DFT results

Calculations on TiVWGe6 (P2, monoclinic) with MACE-MPA-0 (machine-learned potential) yield a softest optical mode frequency at q = 0 (negative if unstable) of 102.3 cm⁻¹.
Calculations on TiSiC2 (P-4m2, tetragonal) with DFT (PBE) yield a softest optical mode frequency at q = 0 (negative if unstable) of 265.7 cm⁻¹.
With DFT-LDA, we obtain for cubic SrTiO3 (Pm-3m, cubic) (biaxial ε_∥ = +3%, (001) plane) a softest optical mode frequency at q = 0 (negative if unstable) of -201.0 cm⁻¹.
With DFT (PBEsol), we obtain for InGaPSb (Pmm2, orthorhombic) a softest optical mode frequency at q = 0 (negative if unstable) of 50.69 cm⁻¹.
Calculations on hexagonal close-packed Rh (1.5 GPa) with GFN1-xTB (tight binding) yield a softest optical mode frequency at q = 0 (negative if unstable) of 93.73 cm⁻¹.
Calculations on SnGe (C2/m, monoclinic) with DFT (PBEsol) yield a softest optical mode frequency at q = 0 (negative if unstable) of 45.85 cm⁻¹.
Calculations on Zr3Sn (Fm-3m, cubic) with r2SCAN meta-GGA yield a softest optical mode frequency at q = 0 (negative if unstable) of 121.7 cm⁻¹.
With PET-OMat-S (machine-learned potential), we obtain for half-Heusler YNiBi (F-43m, cubic) a softest optical mode frequency at q = 0 (negative if unstable) of 143.0 cm⁻¹.
Calculations on In2GeGa2Te5 (R3m) with PET-OMat-S (machine-learned potential) yield a softest optical mode frequency at q = 0 (negative if unstable) of 28.95 cm⁻¹.
With DFT (PBEsol), we obtain for ReGe2 (I4/mmm, tetragonal) a softest optical mode frequency at q = 0 (negative if unstable) of 154.3 cm⁻¹.
With r2SCAN meta-GGA, we obtain for zinc-blende BP (uniaxially strained by -1.5% along [111]) a softest optical mode frequency at q = 0 (negative if unstable) of 822.3 cm⁻¹.
With GFN1-xTB (tight binding), we obtain for B4N3P (Cm, monoclinic) a softest optical mode frequency at q = 0 (negative if unstable) of 283.5 cm⁻¹.
Calculations on SiO2 (Pna2_1, orthorhombic) (under uniaxial strain of +1.6% in the [001] direction, other dimensions fixed) with DFT (PBEsol) yield a softest optical mode frequency at q = 0 (negative if unstable) of 86.76 cm⁻¹.
With PET-OMAD-S (machine-learned potential), we obtain for antifluorite Mg2Sn a softest optical mode frequency at q = 0 (negative if unstable) of 185.9 cm⁻¹.
Calculations on Sn3Se2Te (P-3m1) (-0.75% biaxial strain in the (0001) plane) with DFT (PBEsol) yield a softest optical mode frequency at q = 0 (negative if unstable) of 32.36 cm⁻¹.
With PBE+D3(BJ), we obtain for MoSeTe (P6_3mc, hexagonal) (biaxial ε_∥ = -0.8%, (0001) plane) a softest optical mode frequency at q = 0 (negative if unstable) of 31.82 cm⁻¹.